Simulation summary

When the gas-phase ion-pair formation e⁻ + MnO2F → MnO2⁺ + F⁻ + e⁻ is calculated with CCSD(T)//ωB97X-D3(BJ) (remark: not checked against measurements; some of this molecule's thresholds have a large triples correction; a ground state's spin is unsure; spin-contaminated), the thermodynamic energy threshold E_thr at 0 K is 11.28 eV.